HSE06 with spin-orbit coupling gives K18BiP5 in Cm a narrowing of HSE06's band gap by spin-orbit coupling of 0.28 eV.

HSE06 with spin-orbit coupling predicts that PdPb2Se in R-3m has a narrowing of HSE06's band gap by spin-orbit coupling of 0.00 eV and a band gap by HSE06 without spin-orbit coupling of 0.00 eV.

HSE06 with spin-orbit coupling gives AgSn2As3 in Cc a narrowing of HSE06's band gap by spin-orbit coupling of 0.00 eV.

HSE06 with spin-orbit coupling predicts that Ca2LaSnN in P4/mmm has a narrowing of HSE06's band gap by spin-orbit coupling of 0.00 eV.

HSE06 with spin-orbit coupling gives K3NaBi2 in P-3m1 a narrowing of HSE06's band gap by spin-orbit coupling of 0.00 eV and a band gap by HSE06 without spin-orbit coupling of 0.00 eV.

HSE06 with spin-orbit coupling predicts that CdSb2 in I41/amd has a narrowing of HSE06's band gap by spin-orbit coupling of 0.00 eV and a band gap by HSE06 without spin-orbit coupling of 0.00 eV.